At the LDA (SIESTA, on a learned potential's structure, single-ζ) level, the chlorine-substituted Σ5(210) grain boundary in rhodium (roomy site) shows a specific resistance of 0.634 fΩ m².